DFT results

ωB97X-D3(BJ) gives HfF4 + Zn(C2H5)2 → Hf(C2H5)F3 + Zn(C2H5)F (gas-phase ligand exchange) a new Hf–C bond length in the first product of 2.20 Å, a Mayer bond order of the new Hf-C bond in the first product of 1.00, a Hirshfeld partial charge on the Hf atom of the first product of 0.95 e, a r(Zn–F) for the bond formed in the second product of 1.76 Å, a BO_Mayer(Zn–F) of the new bond in product 2 of 0.79 and a Hirshfeld (stockholder) charge on the second product's Zn atom of 0.56 e.

ωB97X-D3(BJ) gives the gas-phase reaction Hf(CH3)2Cp2 + cyclo[OSiH2OSiH2OSiH2] → Hf(OSiH2OSiH2OSiH2(cyclo[CHCHCHCHCH]))(CH3)2Cp (second reactant: a molecular model of a siloxane ring of three Si; surface modeled: silica) a Hf–C distance in the product (broken bond) of 3.93 Å, a Mayer bond order of the broken Hf-C bond in the product of 0.02, a distance between the newly bonded Hf and O atoms in the product of 1.96 Å, a Hf-O Mayer BO (bond formed, product) of 0.91, a distance between the newly bonded Si and C atoms in the product of 1.89 Å and a Si-C Mayer BO (bond formed, product) of 0.91.

PBE0-D3(BJ) gives gaseous HfEt a Hf-C bond length (central atom to ligand) of 2.129 Å, an intrinsic atomic orbital (IAO) charge of the central Hf atom of 0.30 e and a QTAIM atomic charge q(Hf) at the central atom of 0.52 e.

ωB97X-D3(BJ) predicts that gaseous HfMeCl2⁻ (singlet, anion of: dichloro(methyl)hafnium) has a r(Hf-C) of 2.228 Å, a Hf(center)–Cl(ligand) distance of 2.403 Å, a min ∠C-Hf-Cl of 108 deg, a largest angle subtended at Hf by C and Cl of 117 deg and a Cl–Hf–Cl valence angle of 135 deg.